Calculated properties

Task: estimate the DFT-r2SCAN result for WPd6Cu5 [No. 65].
Answer: density of states at the Fermi level 0.46 per eV per atom

Task: estimate the DFT-r2SCAN result for CaRh2Al2 [No. 127].
Answer: real dielectric function ε1(633 nm) -2.1 and imaginary part of the relative permittivity at 633 nm 15